DFT results

ωB97M-V/SMD//B3LYP-D4 run on third transition state in the aqueous cleavage of the Si-O bond of Si(OH)3-OAl(OH)2(H2O) (a cluster model of a silicate of Al) by water (helped by H3PO4), 3 further explicit waters, etchant at 1 mol/L, associative path; at this point: Si-O breaks finished: WBI of the Si–O bond to the leaving group = 0.24, IAO charge on the central Si atom = 1.90 e, leaving-oxygen IAO charge = -0.90 e
r2SCAN meta-GGA run on Mo(110), with half a layer of O in threefold hollows (2×1), one impact of a neutral 50 eV Ar atom, incident along the normal, aimed at a point 0.1 Å from the highest Mo atom, on a line that passes 1.77 Å from O 1.1 Å above the top and 1.78 Å from O 1.1 Å above the top, slab at 0 K (remark: not checked against measurements; one trajectory, not a mean) finished: permanent energy change of the relaxed substrate and any sputtered or scattered species at rest, referenced to the unbombarded substrate and free projectile = 0.91 eV
r2SCAN+rVV10 on rev-vdW-DF2 geometries run on pristine α-Al2O3(0001), ordered monolayer of the carboxylic acid C12H25NO2 (R-COOH → RCOO* + H*, R = 11-aminoundecyl, H* on a surface anion), packing density 3.41 molecules/nm², 2 per supercell (remark: this kind of calculation missed its lab check; such changes were mostly too negative) finished: work function change upon coating (vacuum level shift, no band bending) = -1.38 eV
transition-state theory on HSE06//r2SCAN+rVV10 with r2SCAN+rVV10's prefactor run on individual Y atom on an uncovered AlN(10-10) substrate (remark: the same calculation in r2SCAN+rVV10 missed its lab check on barriers) finished: k_hop per path along the easiest direction (T = 25 °C) = 26 s⁻¹, k_hop per path along the easiest direction (T = 100 °C) = 4900 s⁻¹, k_hop per path along the easiest direction (T = 250 °C) = 2e+06 s⁻¹, k_hop per path along the easiest direction (T = 400 °C) = 5.5e+07 s⁻¹
r2SCAN+rVV10 run on SiH3(NiPr2) on bare h-La2O3(0001), molecular adsorption, coverage 0.83 nm⁻² finished: shortest H(adsorbate)-La(surface) bond length = 2.53 Å, shortest Si(adsorbate)-O(surface) bond length = 1.71 Å, largest Si-H bond length change upon adsorption = 0.118 Å, largest Si-N bond length change upon adsorption = 0.037 Å, largest C-N bond length change upon adsorption = 0.011 Å
r2SCAN+rVV10 run on (101)-oriented alpha-cristobalite SiO2 with 4.9 Q3 Si-OH surface sites per nm², band of the antisymmetric C-H stretch of CH3 bonded to N (2 modes per cell) at the reacting site after the step O-HfCl3* + Me2NNH2 → O-HfCl2(NHNMe2)* + HCl (earlier: HfCl4 binds at O-H and loses Cl as HCl), computational cell 1.6 nm² in area (remark: such values missed their lab check in r2SCAN+rVV10; the product may have lower forms) finished: intensity-weighted band center in the harmonic approximation = 3152 1/cm, band position with Morse anharmonic correction = 3026 1/cm, harmonic wavenumber with deuterium substituted for hydrogen = 2338 1/cm
harmonic transition-state theory on RPBE//rev-vdW-DF2 run on conversion of adsorbed CHCHO and adsorbed oxygen into adsorbed CHCO and adsorbed OH on Ir(100) (remark: a much lower path may exist) finished: common logarithm of the rate constant of the forward reaction in s⁻¹ per site, at 200 °C and unit coverages = 3.3, common logarithm of the rate constant of the forward reaction in s⁻¹ per site, at 300 °C and unit coverages = 5.2, common logarithm of the rate constant of the forward reaction in s⁻¹ per site, at 400 °C and unit coverages = 6.5, base-10 logarithm of the per-site reverse rate constant in s⁻¹ at 300 °C and unit coverages = 0.0
RPBE//rev-vdW-DF2 run on the reaction Si3H8* → SiH3SiH2* + SiH3* on Ru/Si-terminated CsCl-type RuSi(110) precovered with 7.2 Cl per nm², 0.97 nm² cell (remark: the surface itself rearranges; the layer rearranges into a higher form than its reference, and a lower one may exist; the clean surface was searched harder than the layer; only an estimate, as no saddle converged) finished: change in transition-state energy from the clean surface, with both energies relative to the gas = 1.71 eV
RPBE//r2SCAN+rVV10 run on 5-coordinated surface site of GaF3 (01-12), reaction Ga* + 3 F* + 2 CH3CN(g) → Ga vacancy + GaF3(CH3CN)2(g) at a top Ga atom (originally bonded to 5 F), periodic surface cell, 2.01 nm² in area (remark: not checked against measurements) finished: energy of the overall reaction per atom removed = 1.27 eV
optB88-vdW//rev-vdW-DF2 run on SiHI2/CoSi2(111) (Si termination, CO precoverage 3.6 nm⁻²), slab area 1.12 × 10⁻¹⁴ cm² per cell (remark: the same calculation in rev-vdW-DF2 missed its lab check on clean surfaces) finished: E_f [HI(g)/SiH4(g)/H2(g) reference] = -2.40 eV
r2SCAN meta-GGA run on amorphous In-Ga oxide (In:Ga = 1:5), O atom (bonded to 3 Ga; 3.92 Å from the defect) at interstitial H (charge -1; as a hydroxyl; nearest metals Ga at 2.5 Å, Ga at 2.6 Å, Ga at 2.8 Å, Ga at 3.0 Å and Ga at 3.2 Å) (remark: not checked against measurements; a learned potential made the glass; metals trap two of the electrons, and in HSE06 such forms are almost never as stable as charge +1; includes a lasting rearrangement of the glass; without the cell's charged background, about 0.2 eV higher per unit of positive charge; with the core hole its sign may differ) finished: initial-state oxygen 1s core-electron binding energy minus its mean value in the film without defects = 0.07 eV, initial-state O 1s core-level binding energy shift relative to the same atom in the defect-free structure = -0.34 eV
TASK on r2SCAN geometries run on Cd-substituted Si3Ge (P-4m2, 2.08% of Si atoms replaced, dopant density 7.5×10²⁰ cm⁻³), ordered alloy, neutral dopant supercell, mm2 site bonded to 2 Si and 2 Ge, cell not relaxed after doping (undoped r2SCAN lattice), no spin-orbit (remark: not checked against measurements; another form is close in energy, and other methods may prefer it; its carriers are neither clearly free nor bound) finished: ΔEC on doping (host-core aligned) = 0.069 eV, CBM spectral weight = 95 %, percentage contribution of cadmium to the conduction band minimum (CBM) = 1.0 %
PBEsol ΔSCF on r2SCAN+rVV10 geometries run on β-Si3N4(0001) surface with 6.0 F and 6.0 NH per nm², surface F atom (bonded to Si, and to Hf of the adsorbate; 0.1 Å below the adsorbate-free surface's top heavy atom) beside intact adsorbed HfF4, θ = 0.67 nm⁻² (remark: its lab check passed, but had no case like this) finished: EB(F 1s) (adsorbate-free surface E_vac = 0, calibrated to one experimental line) = 692.68 eV
RPBE//rev-vdW-DF2 run on decomposition of adsorbed HCO to adsorbed CO and adsorbed H on silicon-terminated HfSi(210) (indexed with b < c < a) finished: reaction barrier measured from the adsorbed reactant = 0.64 eV
r2SCAN on r2SCAN+rVV10 geometries run on clean m-HfO2(001), surface O atom (bonded to 2 Hf, and to Al of the adsorbate; 0.1 Å above the adsorbate-free surface's top heavy atom; one of 2 alike) beside reacted AlMe2(OiPr) (split into C4H10AlO (on Hf and O) and CH3 (on Hf)), θ = 0.95 nm⁻² (remark: the surface is metastable, as it has a lower form; other products may be lower) finished: ground-state partial charge on O from Bader analysis = -1.46 e, Bader charge of O with the core hole (hole charge included) = -0.86 e, full span of initial-state O 1s XPS shifts within the set of like atoms (highest − lowest) = 0.17 eV
transition-state theory with Eckart tunneling on PBE0-D3(BJ)//ωB97X-D3(BJ) run on protolytic elimination of HCl from ZrCl4 + PH3 to form Zr(PH2)Cl3 in the gas phase (remark: the same calculation in ωB97M-V missed its lab check on rates) finished: log10(k∞/cm³ molecule⁻¹ s⁻¹) at 100 °C = -30.8, log10(k∞/cm³ molecule⁻¹ s⁻¹) at 200 °C = -26.9, log10(k∞/cm³ molecule⁻¹ s⁻¹) at 300 °C = -24.3, log10(k∞/cm³ molecule⁻¹ s⁻¹) at 400 °C = -22.4
LAK on r2SCAN geometries run on amorphous In-Zn oxide (In:Zn = 5:1), O atom (bonded to 4 In; 2.84 Å from the defect) at interstitial H (charge +1; as a hydroxyl; nearest metals In at 2.6 Å, In at 2.6 Å, In at 2.6 Å, In at 2.8 Å and In at 3.4 Å) (remark: such values missed their lab check; a learned potential made the glass; the sign means little, as η is near 1) finished: NQCC C_Q for ¹⁷O = -2.56 MHz
r2SCAN+rVV10 run on GaMe3 adsorbed on hydroxylated tetragonal SrTiO3(001), SrO-ended, with 3.3 OH that bridge two Sr and 3.3 lattice OH per nm², molecular adsorption, coverage 0.83 nm⁻² (remark: the real surface's reconstruction is left out; the surface is metastable, as it has a lower form; a bond of the surface opens) finished: slab deformation energy = 0.39 eV, energy cost of distorting the adsorbate from its free geometry to its adsorbed geometry = 0.63 eV, interaction energy of adsorbate and substrate frozen in their adsorbed geometries = -2.90 eV, nonlocal dispersion contribution to the adsorption energy = -0.49 eV
harmonic transition-state theory on optB88-vdW//rev-vdW-DF2 run on reaction Rh(C2H4)(Cp)* → Rh(Cp)* + C2H4* on Rh(111) (remark: the same calculation in rev-vdW-DF2 missed its lab check on barriers; an adsorbate's ring lies on the surface, and has nearly left its metal) finished: log10 kf(200 °C) in s⁻¹ = 7.9, log10 kf(300 °C) in s⁻¹ = 8.7, log10 kf(400 °C) in s⁻¹ = 9.3
r2SCAN+rVV10 run on held-flat layered hexagonal Al0.75Sc0.25N with O on the anion sublattice (6.25% of sites) and compensating vacancies on the cation sublattice (2.08% of sites), -1% biaxial strain relative to the wurtzite phase's (0001) plane, one Al35Sc12N45O3 SQS cell (remark: not checked against measurements) finished: a = 3.189 Å, c = 4.517 Å
PBEsol on rescaled r2SCAN geometries run on cubic osmium monosilicide (space group Pm-3m), free-standing (111) nanofilm (thickness 2.97 nm), 35-atomic-layer slab, Si termination on both surfaces, 300 K, current ∥ [1-21] (remark: not checked against measurements) finished: ballistic electrical conductance per unit width with a rigid -0.2 eV shift of the Fermi level = 17.6 G₀/nm, ballistic electrical conductance per unit width with a rigid -0.1 eV shift of the Fermi level = 16.1 G₀/nm, ballistic electrical conductance per unit width with a rigid +0.1 eV shift of the Fermi level = 14.5 G₀/nm, ballistic electrical conductance per unit width with a rigid +0.2 eV shift of the Fermi level = 13.4 G₀/nm
DD-r2SCAN run on β-gallia (space group C2/m), complex of a substitutional titanium impurity at the gallium site and a substitutional lithium impurity at the gallium site, lowest-energy configuration for each charge state (remark: not checked against measurements) finished: relaxation volume in charge state 0 = 2.9 Å3
r2SCAN meta-GGA run on S at the [1-210](20-21) STGB in hcp Ru (tilt axis [1-210], boundary plane (20-21)), 1 solute atom per 0.72 nm² (remark: not checked against measurements; the host has moments that may be an artifact) finished: segregation energy to the free surface, referenced to a substitutional solute in bulk Ru, without solute migration to another surface site after cleavage (negative favours segregation) = -4.14 eV
harmonic transition-state theory on r2SCAN+rVV10//rev-vdW-DF2 run on Si3H8* → SiH3SiHSiH3* + H* on TaSi2(10-12), Si-terminated, 3.9 N(CH3)2 nm⁻² precoverage, slab area 1.53 × 10⁻¹⁴ cm² per cell (remark: the same calculation in rev-vdW-DF2 missed its lab check on clean surfaces' barriers; the saddle has no imaginary mode on a rigid slab; the layer rearranges into a higher form than its reference, and a lower one may exist; the saddle is mainly another motion than the bond's breaking) finished: log10 γ (reaction probability per gas-phase collision with the surface, no blocking by the layer, 300 °C) = -9.7